Crystal & System & Theory & Remark & out-of-plane polarization ratio P_mid-film/P_bulk [%] \\
\hline
P4mm PbTiO3(001) slab between two SrO-terminated SrRuO3(001) electrodes held at the same potential & 17-cation-layer film, TiO2 termination, biaxial epitaxial strain of -1%, SrRuO3 (cubic perovskite) strained to the film lattice, abrupt monodomain model & r²SCAN+rVV10 & not checked against measurements; carriers spilled into the film in r2SCAN+rVV10, so barriers and fields reflect a pinned band edge, not the interface & 55 \\
short-circuited Ta(110)/Hf0.5Zr0.5O2(001)/Ta(110) capacitor with a polar Pca2_1 film & 8 cation layers, ordered cation arrangement, mismatch taken up by straining the bcc Ta, abrupt interfaces, no domain walls, P = 0 taken at cubic fluorite & r²SCAN+rVV10 & not checked against measurements & 108 \\
(001)-oriented ferroelectric BaTiO3 film (P4mm) sandwiched between short-circuited iridium-terminated IrAl(001) electrodes & 16 cation planes thick, ending in TiO2 below and BaO above, CsCl-type IrAl strained to fit the film, abrupt single-domain model, polarized away from the top interface & r²SCAN+rVV10 & not checked against measurements; the electrode is strained by up to 6.2%; carriers spilled into the film in r2SCAN+rVV10, so barriers and fields reflect a pinned band edge, not the interface & 97 \\
metal-ferroelectric-metal stack of (111)-oriented Pca2_1 Hf0.5Zr0.5O2 and Ag(111) electrodes at zero bias & thickness = 6 cation planes, ordered alloy configuration, misfit strain applied to the fcc Ag electrodes, abrupt interfaces and a single domain assumed, polarization w.r.t. nonpolar cubic fluorite & r²SCAN+rVV10 & not checked against measurements; the electrode is strained by up to 6.6%; an electrode reconstructed & 77 \\